Computed values

Calculations on an O atom (bonded to 1 In, 1 Ga and 1 Zn; 2.60 Å from the defect) at interstitial H (charge -1; as a hydroxyl; nearest metals Ga at 2.5 Å, Zn at 2.6 Å, Ga at 2.6 Å, In at 2.8 Å and Ga at 3.0 Å) in InGaZnO4 quenched into the amorphous state at 270 K ps⁻¹ with DFT (r2SCAN) (remark: not checked against measurements; a learned potential made the glass; metals trap two of the electrons, and in HSE06 such forms are almost never as stable as charge +1; includes a lasting rearrangement of the glass; without the cell's charged background, about 0.2 eV higher per unit of positive charge; with the core hole its sign may differ) yield an initial-state ΔBE(O 1s) vs. the O mean in the defect-free film of 0.02 eV and an initial-state O 1s core-level binding energy shift relative to the same atom in the defect-free structure of -0.02 eV.